Calculated properties

crystal; space group; case; method; remark; binding energy (positive if they attract) [eV]
Mo; Im-3m, #229; interstitial O paired with Mn substituting for Mo, supercell of 108 sites, pair distance 3.90 Å, 1 shared host neighbour, O with 6 neighbouring Mo; PBEsol on rescaled r2SCAN geometries; "not checked against measurements; the functionals find different magnetic states"; 0.040
RuAl; Pm-3m, #221; interstitial-interstitial C–O complex, CsCl type structure, 108-site supercell, 2.49 Å apart, sharing 1 host neighbour, C beside 2 Al and 4 Ru, O beside 2 Al and 2 Ru; DFT-r2SCAN; not checked against measurements; -0.768
Rh; Fm-3m, #225; interstitial O paired with Cl substituting for Rh, supercell of 108 sites, pair distance 4.24 Å, 1 shared host neighbour, O with 4 neighbouring Rh; DFT-r2SCAN; "not checked against measurements; the interaction reaches far, so further shells and periodic images may matter"; 0.127
Ru; P6_3/mmc, #194; interstitial N paired with Mo substituting for Ru, supercell of 96 sites, pair distance 4.28 Å, 1 shared host neighbour, N with 6 neighbouring Ru; RPBE on rescaled r2SCAN geometries; "not checked against measurements; may not be converged with the k-mesh"; 0.002
Cu; Fm-3m, #225; interstitial O paired with V substituting for Cu, supercell of 108 sites, pair distance 4.09 Å, 1 shared host neighbour, O with 6 neighbouring Cu; RPBE on rescaled r2SCAN geometries; not checked against measurements; 0.035